DFT results

According to HSE06, KCoF3 (P4/mmm) (uniaxial strain ε = +0.75% along [001]) has a magnetic moment of 0.00 μB/atom.

At the PBEsol level, Ge5SnS5Se (P3m1) (at p = 6 GPa) shows a volume of 18.6 Å³/atom.

According to PBEsol+DMFT, MnFe3Ni12 (P4/mmm) has a largest lasting moment of a d shell in the paramagnet of 3.433 μB and a largest instantaneous moment of a d shell of 3.616 μB.

At the GFN1-xTB (tight binding) level, Mo2SSe3 (Pmm2) (remark: doubtful: it relaxed to a cell whose proportions differ from the given one's by over 8%) shows a volume of 19.6 Å³/atom.

At the r2SCAN level, BaMnOsO6 (P312) (up-up-down spin configuration) (remark: doubtful) shows an energy relative to the parallel start of -96.03 meV per Mn atom.

At the GW (G₀W₀@r²SCAN) level, Cd5ZnSSe5 (P3m1) ((0001)-plane biaxial strain: -1%) shows a calculated smallest direct gap of 1.561 eV.

According to MACE-MPA-0 (machine-learned potential), Ba5TaSb3O15 (P3m1) has an elastic constant C44 of 28.76 GPa, a Poisson's ratio (Hill average) of 0.368, a longitudinal speed of sound in a polycrystal of 4.672 km/s, a transverse speed of sound in a polycrystal of 2.132 km/s and an elastic Debye temperature of 289.7 K.

According to r2SCAN, MgVN2 (R-3m) (spins alternating (10-11) planes) has a volume of 9.1 Å³/atom.

At the HSE06 level, V9W4 (R-3m) shows a calculated band gap of 0.00 eV.

At the PET-OMat-S (machine-learned potential) level, CsHg2InTe4 (I222) shows a shear modulus (Hill average) of 4.88 GPa, a Young's modulus (Hill average) of 12.36 GPa, a Poisson's ratio (Hill average) of 0.267, a longitudinal speed of sound in a polycrystal of 1.679 km/s, a transverse speed of sound in a polycrystal of 0.947 km/s and an elastic Debye temperature of 88.66 K.

According to rev-vdW-DF2, WMoSSe3 (P2_1/m) (at p = 1.5 GPa) has a hole mass (harmonic mean over directions) of 0.872 m_e.

According to HSE06, Sc4ZrFe5 (P4/mmm) (at p = 2 GPa) has a magnetic moment of 0.74 μB/atom.

According to HSE06, LiCdInSe3 (Cm) ((010)-plane biaxial strain: +2%) has a calculated smallest direct gap of 1.902 eV, a hole mass (harmonic mean over directions) of 0.464 m_e, an energy relative to the unstrained cell of 4.431 meV/atom and a mean in-plane stress, positive in tension of 1.286 GPa.

According to rVV10, Ti2ZrMoTe8 (P2/m) has a mean distance from the Te site to its 3 nearest neighbours of 2.833 Å.

At the MS1 level, Ba2MgAs2 (Cmc2_1) (remark: doubtful: it includes the strain energy of another functional's geometry) shows a formation energy of -1.15 eV/atom.

At the HSE06 level, AuAg2Se2 (C2/m) shows a calculated band gap of 0.00 eV.

At the PBEsol level, Li6UO6 (R-3m) (+3% uniaxial strain along [1-100]) shows a mean electronic relative permittivity of 3.208 and a long-wavelength refractive index (mean over directions) of 1.791.

Experiment gives FeSi2 (orthorhombic β, Cmce) at ambient pressure a band gap of 0.85 eV (298 K, direct). According to M08-SO, FeSi2 (Cmce) (at p = 2 GPa) has a calculated band gap of 3.81 eV.

At the r²SCAN+D4 level, Al4CO4 (Cmc2_1) (uniaxial strain ε = +1% along [001]) (remark: doubtful) shows a hole mass (harmonic mean over directions) of 5.227 m_e.

At the PBEsol level, Fe7Pt (Cmmm) (-1% biaxial strain in the (010) plane) (remark: doubtful) shows an energy relative to the unstrained cell of 3.218 meV/atom.

According to SCAN+rVV10, WFe3Si2 (P4/mmm) (at p = 3 GPa) has a volume of 10.8 Å³/atom.

At the r2SCAN level, W4Mo3 (R-3m) shows a volume of 15.8 Å³/atom.

At the PET-OMat-S (machine-learned potential) level, Sn5S2Se2Te (C2/m) shows a volume of 27.7 Å³/atom.

According to PET-MAD-S 1.6+D3(BJ) (machine-learned potential), SnPt2Se6 (C2/m) has a formation energy of -0.45 eV/atom.